Formula & Case & Method & Remark & Result \\
\hline
cleavage of hydrogen from surface-bound AlH(CH$_{3}$)Cl, with Al(CH$_{3}$)Cl and H both staying adsorbed, on RuAl(100) terminated by aluminum & - & optB88-vdW//rev-vdW-DF2 & this method puts whole depositions too far uphill & reaction energy for separately adsorbed reactants and products 0.75 eV \\
Rh(211): cyclo[CH(O)CH$_{2}$CH$_{2}$CHCHCH$_{2}$CH$_{2}$CH]* → cyclo[CCH$_{2}$CH$_{2}$CH(O)CHCH$_{2}$CH$_{2}$CH]* + H* & - & rev-vdW-DF2 & not checked against measurements & reaction energy for separately adsorbed reactants and products -0.24 eV \\
a-Si$_{3}$N$_{4}$ slab terminated by NH$_{2}$ (4.3 nm⁻²) and NH (4.3 nm⁻²) & reaction N-H* + Ru(EtCp)(dmpd) → N-Ru(dmpd)* + EtCpH (Ru(EtCp)(dmpd) = (2,4-dimethylpentadienyl)(ethylcyclopentadienyl)ruthenium) at a full inhibitor layer of acetic acid (bound by AcOH + NH2* → C2H3O2* + NH3; 4.3 per nm²), less one molecule per cell,, in-plane cell area 1.16 nm² & rev-vdW-DF2//r²SCAN+rVV10 & not checked against measurements; its edge-sharing tetrahedra may be unusually reactive; one patch of a glass that a learned potential made; the slab has a lower form & overall reaction energy, separated reactants to separated products 1.79 eV \\
the reaction Ta(NH2)F3* → TaF3* + NH2* on N-terminated ε-TaN(10-11) & - & r²SCAN+rVV10//rev-vdW-DF2 & this method puts whole depositions too far uphill & reaction energy for separately adsorbed reactants and products -0.32 eV \\
the reaction CF2O* → CF2* + O* on Ir(111) & - & rev-vdW-DF2 & not checked against measurements & reaction energy for separately adsorbed reactants and products 0.01 eV \\
Nb (110) surface, no adsorbates & etch step HBr(g) → Br (on 4 Nb) + H (on 3 Nb) (HBr breaking its H-Br bond), 1.23 nm² slab cell & rev-vdW-DF2//r²SCAN+rVV10 & not checked against measurements & E(product) − E(separated reactants) -3.63 eV \\
dried amorphous SiO$_{2}$ with 1.4 × 10¹⁴ free OH/cm² and strained, exposed surface Si & reaction PH3 → PH2* + H* (opening one of the surface's Si-O bonds), in-plane cell area 1.45 nm² & optB88-vdW//r²SCAN+rVV10 & not checked against measurements; one patch of a glass that a learned potential made; the slab has a lower form & ΔE$_{r}$ for forming the adsorbed products from the non-interacting reactants, with the surface annealed -0.78 eV \\
BPSG with an atomic ratio B:P:Si = 3:2:14 (modeled as Si$_{28}$B$_{6}$P$_{4}$O$_{75}$) & reaction Si-O + HF → Si-F + H-O of one molecule with one Si-O bond, attack at the Si of one SiO4 unit, 1.62 Å bond taken as typical, leaving O shared by 2 Si with a bridging angle of 143° & r²SCAN on r²SCAN+rVV10 geometries & the same calculation in r2SCAN+rVV10 missed its lab check on reaction energies; the glass is a bond-switching model & reaction energy relative to the gas-phase molecule and the pristine glass (negative = exothermic) 0.09 eV \\
surface reaction CH$_{3}$_ads → CH$_{2}$_ads + H_ads on single-crystal Ni(111) & - & optB88-vdW//rev-vdW-DF2 & not checked against measurements & reaction energy for separately adsorbed reactants and products 0.07 eV \\
surface reaction SiCH3(ads) + H(ads) → CH4(ads) + Si(ads) on Ni-terminated δ-Ni2Si(100) (lattice parameters b < a < c) & - & r²SCAN+rVV10//rev-vdW-DF2 & not checked against measurements; the surface itself rearranges & reaction energy for separately adsorbed reactants and products 0.30 eV \\
hydroxylated ($\bar{1}$11) surface of monoclinic HfO$_{2}$, with 2.3 terminal OH, 2.3 bridging OH and 2.3 H$_{2}$O per nm² & etch step HCl(g) → Cl (on 1 Hf) + H (on 1 O) (HCl splitting its H-Cl bond, starting over Hf and O), 1.31 nm² slab cell & ωB97M-V//r²SCAN+rVV10 & not checked against measurements & E(product) − E(separated reactants) -1.55 eV; energy of the lowest-lying product found for the same dissociation relative to the separated reactants (connectivity may differ from that written) -1.65 eV \\
bare Pt(111) slab & reaction MoO2Cl2 → MoO2Cl* + Cl*, in-plane cell area 1.07 nm² & RPBE//r²SCAN+rVV10 & not checked against measurements; its electronic state is in doubt & reaction energy to the adsorbed products, relative to the separated reactants 0.21 eV \\